{"formula": "monoclinic NiRh3B2", "sg": "C2/m, no. 12", "case": "(100)-oriented surface, 5.5 Å film", "xc": "DFT-PBEsol", "work function φ [eV]": 4.85}